[r2SCAN meta-GGA] MoSi2-type PdZr₂ (space group I4/mmm): ΔEf = -0.5 eV per atom
[r2SCAN meta-GGA] tetragonal BaN₂Ti (space group P4/nmm): ΔEf = -1.5 eV per atom
[r2SCAN meta-GGA] Co2NiGa3 (space group R3m): ΔEf = -0.2 eV per atom
[r2SCAN meta-GGA] LaPt4B4 (space group P42/n): ΔEf = -0.6 eV per atom
[r2SCAN+rVV10] PbHfO4 (space group Pc): ΔEf = -2.4 eV per atom
[DFT (PBE)] cubic Ni₂Sr (space group Fd3̄m): ΔEf = 0.0 eV per atom
[HSE06+D3] monoclinic N₄TiZn₂Zr (space group Pc): ΔEf = -1.0 eV per atom
[r2SCAN+rVV10] cubic AlN (space group F4̄3m): ΔEf = -1.7 eV per atom; vs measured: AlN (hexagonal, P63mc): formation enthalpy = -318.6 kJ/mol, or -1.651 eV/atom
[r2SCAN meta-GGA] triclinic O₂₅Rb₂₆Si₆ (space group P1̄): ΔEf = -2.1 eV per atom
[r2SCAN meta-GGA] hexagonal AlGdPd: ΔEf = -0.9 eV per atom
[r2SCAN+rVV10] delafossite AlCuO₂ (space group R3̄m): ΔEf = -2.3 eV per atom
[r2SCAN meta-GGA] NbGeSb (space group P4/nmm): ΔEf = -0.4 eV per atom
[r2SCAN meta-GGA] tetragonal NbSbZr (space group I4/mmm): ΔEf = -0.6 eV per atom
[r2SCAN meta-GGA] triclinic O₉Rb₈Sb₂ (space group P1̄): ΔEf = -1.6 eV per atom
[r2SCAN meta-GGA] fluorite-type PtGa2 (space group Fm-3m): ΔEf = -0.6 eV per atom
[HSE06+D3] orthorhombic Al₃As₃Be₂I₄ (space group C222₁): ΔEf = -0.6 eV per atom
[r2SCAN meta-GGA] Li2PdH2 (space group I4/mmm): ΔEf = -0.5 eV per atom
[r2SCAN meta-GGA] tetragonal ErNi₂Sn₂ (space group P4/nmm): ΔEf = -0.5 eV per atom
[r2SCAN meta-GGA] tetragonal B₂Co₂Dy (space group I4/mmm): ΔEf = -0.5 eV per atom
[r2SCAN meta-GGA] rhombohedral B₃Cl₃K (space group R3̄): ΔEf = -1.0 eV per atom
[r2SCAN+rVV10] trigonal AgF₆Li (space group P3̄1c): ΔEf = -1.4 eV per atom
[r2SCAN meta-GGA] chalcopyrite CuGaS₂: ΔEf = -0.7 eV per atom
[r2SCAN meta-GGA] tetragonal In₄Mg₃Rh₈Sn₃ (space group P4/mmm), NM calculation: ΔEf = -0.6 eV per atom
[r2SCAN meta-GGA] rhombohedral CFPa (space group R3̄m): ΔEf = -2.0 eV per atom